Computed values

| Formula | Symmetry | Method | Result |
|---|---|---|---|
| Zr5Zn3 | P4/mmm, no. 123 | r2SCAN meta-GGA | Zr-4d N(EF) per eV per Zr atom 0.89; Zn-3d N(EF) per eV per Zn atom 0.013 |
| Nd5Ir2 | C2/c, no. 15 | r2SCAN meta-GGA | Nd-5d N(EF) per eV per Nd atom 1.01; Ir-5d N(EF) per eV per Ir atom 0.27 |
| NbMn3Pt12 | P4/mmm, no. 123 | r2SCAN meta-GGA | Nb-4d N(EF) per eV per Nb atom 0.37; Mn-3d N(EF) per eV per Mn atom 0.17; Pt-5d N(EF) per eV per Pt atom 0.69 |
| Y4Fe2InGe4 | C2/m | r2SCAN meta-GGA | Y-4d N(EF) per eV per Y atom 0.43; Fe-3d N(EF) per eV per Fe atom 0.69; In-5s N(EF) per eV per In atom 0.090; In-5p N(EF) per eV per In atom 0.16; Ge-4s N(EF) per eV per Ge atom 0.011; Ge-4p N(EF) per eV per Ge atom 0.16 |
| La8Co2Rh3 | C2/m, no. 12 | r2SCAN meta-GGA | La-5d N(EF) per eV per La atom 0.56; La-4f N(EF) per eV per La atom 0.054; Co-3d N(EF) per eV per Co atom 0.23; Rh-4d N(EF) per eV per Rh atom 0.11 |
| TiNbAs2 | P-3m1, no. 164 | r2SCAN meta-GGA | Ti-3d N(EF) per eV per Ti atom 0.79; Nb-4d N(EF) per eV per Nb atom 0.86; As-4s N(EF) per eV per As atom 0.004; As-4p N(EF) per eV per As atom 0.063 |
| Sr4Ca3Zn | P4/mmm, no. 123 | r2SCAN meta-GGA | Sr-4d N(EF) per eV per Sr atom 1.09; Ca-3d N(EF) per eV per Ca atom 0.74; Zn-3d N(EF) per eV per Zn atom 0.007 |
| Sc3RhGaAl2Si2 | Amm2, no. 38 | r2SCAN meta-GGA | Sc-3d N(EF) per eV per Sc atom 0.53; Rh-4d N(EF) per eV per Rh atom 0.27; Ga-4s N(EF) per eV per Ga atom 0.018; Ga-4p N(EF) per eV per Ga atom 0.16; Al-3p N(EF) per eV per Al atom 0.15; Si-3p N(EF) per eV per Si atom 0.074 |
| Ni5Pt2Zn2 | P-1, no. 2 | r2SCAN meta-GGA | Ni-3d N(EF) per eV per Ni atom 0.99; Pt-5d N(EF) per eV per Pt atom 0.48; Zn-3d N(EF) per eV per Zn atom 0.012 |
| ScPt5Zn4 | P4/mmm | r2SCAN meta-GGA | Sc-3d N(EF) per eV per Sc atom 0.76; Pt-5d N(EF) per eV per Pt atom 0.21; Zn-3d N(EF) per eV per Zn atom 0.008 |
| Rh4PdB2 | Ima2, no. 46 | r2SCAN meta-GGA | Rh-4d N(EF) per eV per Rh atom 1.35; Pd-4d N(EF) per eV per Pd atom 0.60; B-2p N(EF) per eV per B atom 0.076 |
| Mg3Pd3Sn | Cmmm, no. 65 | r2SCAN meta-GGA | Pd-4d N(EF) per eV per Pd atom 0.19; Sn-5s N(EF) per eV per Sn atom 0.060; Sn-5p N(EF) per eV per Sn atom 0.61 |
| Ba12MgAu5 | Immm, no. 71 | r2SCAN meta-GGA | Ba-5d N(EF) per eV per Ba atom 0.95; Au-5d N(EF) per eV per Au atom 0.037 |
| CaRh3Sn2 | P6/mmm | r2SCAN meta-GGA | Ca-3d N(EF) per eV per Ca atom 0.11; Rh-4d N(EF) per eV per Rh atom 0.49; Sn-5s N(EF) per eV per Sn atom 0.033; Sn-5p N(EF) per eV per Sn atom 0.29 |
| TiNi4Si2 | P42/mnm, no. 136 | r2SCAN meta-GGA | Ti-3d N(EF) per eV per Ti atom 1.28; Ni-3d N(EF) per eV per Ni atom 0.61; Si-3p N(EF) per eV per Si atom 0.30 |
| Ag2AuSbTe4 | P2/m, no. 10 | r2SCAN+rVV10 | Ag-4d N(EF) per eV per Ag atom 0.097; Au-5d N(EF) per eV per Au atom 0.17; Sb-5s N(EF) per eV per Sb atom 0.11; Sb-5p N(EF) per eV per Sb atom 0.11; Te-5s N(EF) per eV per Te atom 0.011; Te-5p N(EF) per eV per Te atom 0.48 |
| Nb4NiBi2 | I4/mcm, no. 140 | r2SCAN meta-GGA | Nb-4d N(EF) per eV per Nb atom 1.12; Ni-3d N(EF) per eV per Ni atom 0.99; Bi-6s N(EF) per eV per Bi atom 0.012; Bi-6p N(EF) per eV per Bi atom 0.19 |
| La5Co6 | Cmmm | r2SCAN meta-GGA | La-5d N(EF) per eV per La atom 0.35; La-4f N(EF) per eV per La atom 0.033; Co-3d N(EF) per eV per Co atom 0.28 |
| HfFe4Rh | F-43m, no. 216 | r2SCAN meta-GGA | Hf-5d N(EF) per eV per Hf atom 0.57; Fe-3d N(EF) per eV per Fe atom 0.59; Rh-4d N(EF) per eV per Rh atom 0.74 |
| Ca8Pt2Ag | Cm, no. 8 | r2SCAN meta-GGA | Ca-3d N(EF) per eV per Ca atom 0.57; Pt-5d N(EF) per eV per Pt atom 0.095; Ag-4d N(EF) per eV per Ag atom 0.027 |
| ScMn2Pd5 | I4/mmm, no. 139 | r2SCAN meta-GGA | Sc-3d N(EF) per eV per Sc atom 0.46; Mn-3d N(EF) per eV per Mn atom 0.26; Pd-4d N(EF) per eV per Pd atom 0.11 |
| Zr10AlSnSb4 | I422 | r2SCAN meta-GGA | Zr-4d N(EF) per eV per Zr atom 0.82; Al-3p N(EF) per eV per Al atom 0.10; Sn-5s N(EF) per eV per Sn atom 0.005; Sn-5p N(EF) per eV per Sn atom 0.10; Sb-5s N(EF) per eV per Sb atom 0.009; Sb-5p N(EF) per eV per Sb atom 0.076 |
| Y2AuAl6Ge4 | R-3m, no. 166 | r2SCAN meta-GGA | Y-4d N(EF) per eV per Y atom 0.56; Au-5d N(EF) per eV per Au atom 0.021; Al-3p N(EF) per eV per Al atom 0.11; Ge-4s N(EF) per eV per Ge atom 0.024; Ge-4p N(EF) per eV per Ge atom 0.11 |
| Au3Ga | Imm2, no. 44 | r2SCAN meta-GGA | Au-5d N(EF) per eV per Au atom 0.099; Ga-4s N(EF) per eV per Ga atom 0.11; Ga-4p N(EF) per eV per Ga atom 0.35 |
| BaLa5P6 | C2/m, no. 12 | r2SCAN+rVV10 | Ba-5d N(EF) per eV per Ba atom 0.23; La-5d N(EF) per eV per La atom 0.16; La-4f N(EF) per eV per La atom 0.13; P-3p N(EF) per eV per P atom 0.96 |
| Ba2RhAuZn6 | Fm-3m, no. 225 | r2SCAN meta-GGA | Ba-5d N(EF) per eV per Ba atom 1.20; Rh-4d N(EF) per eV per Rh atom 0.38; Au-5d N(EF) per eV per Au atom 0.050; Zn-3d N(EF) per eV per Zn atom 0.005 |
| W2CoRh5 | Amm2, no. 38 | r2SCAN meta-GGA | W-5d N(EF) per eV per W atom 0.34; Co-3d N(EF) per eV per Co atom 0.63; Rh-4d N(EF) per eV per Rh atom 0.44 |
| Ta6Nb5Pt | Immm, no. 71 | r2SCAN meta-GGA | Ta-5d N(EF) per eV per Ta atom 0.72; Nb-4d N(EF) per eV per Nb atom 0.91; Pt-5d N(EF) per eV per Pt atom 0.18 |
| Y2Mg3Ru2 | C2/m, no. 12 | r2SCAN meta-GGA | Y-4d N(EF) per eV per Y atom 0.69; Ru-4d N(EF) per eV per Ru atom 0.78 |
| Pd4SbAs | Cmc21, no. 36 | r2SCAN meta-GGA | Pd-4d N(EF) per eV per Pd atom 0.18; Sb-5s N(EF) per eV per Sb atom 0.057; Sb-5p N(EF) per eV per Sb atom 0.29; As-4s N(EF) per eV per As atom 0.060; As-4p N(EF) per eV per As atom 0.31 |
| Pt2MnGa | I4/mmm, no. 139 | r2SCAN meta-GGA | Pt-5d N(EF) per eV per Pt atom 0.16; Mn-3d N(EF) per eV per Mn atom 0.31; Ga-4s N(EF) per eV per Ga atom 0.037; Ga-4p N(EF) per eV per Ga atom 0.27 |
| Ti3NbFe | C2/m, no. 12 | r2SCAN meta-GGA | Ti-3d N(EF) per eV per Ti atom 0.75; Nb-4d N(EF) per eV per Nb atom 0.55; Fe-3d N(EF) per eV per Fe atom 0.49 |